According to DFT (PBEsol), ordered Ta0.5Nb0.5C(110) [P4/mmm, No. 123] (film thickness 8.9 Å) has a density of states within about 0.2 eV of the Fermi level of 0.383 states/eV per atom.

According to PBE+SOC, body-centered cubic Au(111) (film thickness 3.7 Å) has a density of states within about 0.2 eV of the Fermi level of 0.395 states/eV per atom.

At the AM05 level, a (101)-oriented surface of Mo-Co compound MoCo [P4/mmm, No. 123] (film thickness 8.5 Å) shows a density of states within about 0.2 eV of the Fermi level of 1.249 states/eV per atom.

According to r2SCAN+rVV10, W(111) (film thickness 16.4 Å) has a density of states within about 0.2 eV of the Fermi level of 0.454 states/eV per atom.

According to r2SCAN+D3(BJ), a (110)-oriented surface of silver selenide AgSe [F-43m, No. 216] (film thickness 10.5 Å) has a density of states within about 0.2 eV of the Fermi level of 0.834 states/eV per atom.

At the DFT-LDA level, the titanium tin selenide TiSnSe4 [C2/m, No. 12] shows a density of states within about 0.2 eV of the Fermi level of 0.366 states/eV per atom.

According to DFT (PBEsol), the (10-10) surface of NiPt [R-3m] (5.4 Å film) has a density of states within about 0.2 eV of the Fermi level of 1.671 states/eV per atom, a spin polarisation near the Fermi level of -55.47 % and a largest spin moment on one atom of 0.872 μB.

According to DFT (PBEsol), the (001) surface of MgCuAl2 [Cmcm] (10.6 Å film) has a density of states within about 0.2 eV of the Fermi level of 0.420 states/eV per atom.

At the rev-vdW-DF2 level, the lanthanum ruthenium silicide LaRuSi3 [I4mm, No. 107] shows a density of states within about 0.2 eV of the Fermi level of 0.363 states/eV per atom.

At the DFT (PBE) level, a (110) surface slab of titanium nickel germanide TiNiGe2 (thickness: approx. 10 Å, indexing: ordered cell, substitution: Ir for outermost Ni) shows a density of states within about 0.2 eV of the Fermi level of 0.640 states/eV per atom.

According to DFT (PBEsol), B1 ScN(110) (film thickness 4.7 Å) has a density of states within about 0.2 eV of the Fermi level of 0.270 states/eV per atom.

At the DFT (PBE) level, a (010)-oriented surface of titanium tantalum germanide TiTaGe2 [Amm2, No. 38] (film thickness 8.9 Å) shows a density of states within about 0.2 eV of the Fermi level of 0.774 states/eV per atom.

At the r2SCAN+rVV10 level, an atomically thin sheet of 1T-CrTe2 (2 ML) shows a density of states within about 0.2 eV of the Fermi level of 0.480 states/eV per atom, a spin polarisation near the Fermi level of 33.12 % and a largest spin moment on one atom of 3.012 μB.

According to DFT (PBE), a (110)-oriented surface of titanium silicide TiSi [Fm-3m, No. 225] (film thickness 3.6 Å) (remark: doubtful) has a density of states within about 0.2 eV of the Fermi level of 0.994 states/eV per atom.

At the optB88-vdW level, SbVO4 [I-4m2, No. 119] (remark: not the ground state) shows a density of states within about 0.2 eV of the Fermi level of 0.339 states/eV per atom, a spin polarisation near the Fermi level of 68.26 % and a largest spin moment on one atom of 1.631 μB.

At the DFT (PBE) level, the (11-20) surface of PtTe2 [P-3m1] (6.1 Å film) shows a density of states within about 0.2 eV of the Fermi level of 0.442 states/eV per atom.